Rb2NiH4 (I4/mmm)
functional: DFT (PBEsol)
Hill shear modulus: 7.13 GPa
isotropic Young's modulus in the Voigt–Reuss–Hill (VRH) scheme: 18.49 GPa
elastic constant C11: 21.85 GPa
elastic constant C12: 10.52 GPa
elastic constant C13: 10.37 GPa

tetragonal NbMo5Ir2 (P-4m2)
functional: SevenNet-l3i5 (machine-learned potential)
Hill shear modulus: 64.94 GPa
isotropic Young's modulus in the Voigt–Reuss–Hill (VRH) scheme: 179.7 GPa
elastic constant C11: 381.8 GPa
elastic constant C12: 224.4 GPa
elastic constant C13: 177.7 GPa
elastic constant C33: 394.7 GPa

rhombohedral Mg3ZnSTe3 (R3m)
functional: PET-OMat-S (machine-learned potential)
Hill shear modulus: 15.36 GPa
isotropic Young's modulus in the Voigt–Reuss–Hill (VRH) scheme: 40.73 GPa
elastic constant C11: 63.45 GPa
elastic constant C12: 28.83 GPa
elastic constant C13: 23.14 GPa
elastic constant C33: 73.60 GPa

Hf5Ti3Cr6 (Pm)
functional: PET-OMat-S (machine-learned potential)
Hill shear modulus: 40.10 GPa
isotropic Young's modulus in the Voigt–Reuss–Hill (VRH) scheme: 108.0 GPa
Poisson's ratio (Hill): 0.347
polycrystalline longitudinal sound velocity: 4.188 km/s
transverse elastic wave velocity in the polycrystal: 2.027 km/s
elastic-constant Debye temperature TD: 267.1 K